Calculated properties

crystal	symmetry	case	method	remark	result
CdInPSe	R3m	-4.5% uniaxial strain along [0001]	SCAN0	-	calculated smallest direct gap 1.932 eV
In2CoNiSb2	R3m	-0.5% biaxial strain in the (10-10) plane	HSE06	-	calculated band gap 0.00 eV
BiBrTe	P21/m	-	PET-MAD-S 1.6+D3(BJ) (machine-learned potential)	-	volume 35.6 Å³/atom
monoclinic AlNbO4	C2/m	-	SevenNet-l3i5 (machine-learned potential)	-	volume 12.2 Å³/atom
Be5CaP4	P-3m1	-	LDA	-	mean electron mass 0.48 m_e
Au2CdGeS3Te	Cm	-	r²SCAN	-	volume 24.9 Å³/atom
HfSbTi	I4mm	-	GGA-PBEsol	-	phonon-limited resistivity at 300 K 47.0 μΩ cm
AcCsSe2	P63/mmc	-	r²SCAN	-	lattice constant a 4.621 Å; lattice constant c 16.84 Å; density 5.522 g/cm³; mean distance to the nearest neighbour 3.280 Å; shortest distance from Cs to its first shell of neighbours 3.690 Å; longest distance from Cs to its first shell of neighbours 3.690 Å
P5Ti4	I4/m	-	GGA-PBEsol	-	lowest optical phonon at the zone centre (negative if imaginary) 132.6 cm⁻¹
CoCuNi	P4mm	-	GGA-PBEsol	-	bulk modulus 210 GPa
Co2HfSi2	I4/mmm	-	r²SCAN	without LO-TO splitting	top optical phonon 536 cm-1
AuNd2Si2Zn	P-6m2	-	LDA (VWN)	-	net moment 1.19 μB/atom